First-principles data

Formula, System, Method, Remark, Formation energy (charge -1) [eV]
F on O's site in amorphous Ga2O3, "at an O site originally bonded to Ga at 1.84 Å, Ga at 1.84 Å, Ga at 1.91 Å, Fermi level at the conduction band minimum, against ½F2 and ½O2", HISS, "a learned potential made the glass; not checked against measurements; one site in one model; may include the glass's own relaxation; the ion has left its site, so it's more like an interstitial near a neutral vacancy", 0.20